Simulation summary

* bare, unpassivated (100) MgO, surface O atom (bonded to 4 Mg, and to Si of the adsorbate; 0.5 Å above the adsorbate-free surface's top heavy atom) beside intact adsorbed SiCl4, coverage 0.71 per nm²: r²SCAN+rVV10 (remark: a bond of the surface opens) internuclear distance of the oxygen-magnesium bond 2.29 angstrom, O(surface)-Si(adsorbate) bond distance 1.65 angstrom